Calculated properties

With r²SCAN, we obtain for RuAl [Pm3̄m] (under [110] uniaxial compressive stress) (remark: not checked against measurements; run without spin, though a magnetic state lies lower at the highest stress; approximate; only a few wavevectors were tested) a soft-phonon-limited theoretical strength (true stress) of 32.8 GPa and a critical engineering compressive strain εc for the first lattice instability of 10.1 %. Calculations on Ta [Im3̄m] (biaxial tension, εxx = εyy, σzz = 0, z ⊥ (110)) with r²SCAN (remark: not checked against measurements; approximate; only a few wavevectors were tested) yield a soft-phonon-limited theoretical strength (true stress) of 11.5 GPa and a biaxial engineering strain at first instability of 6.8 %.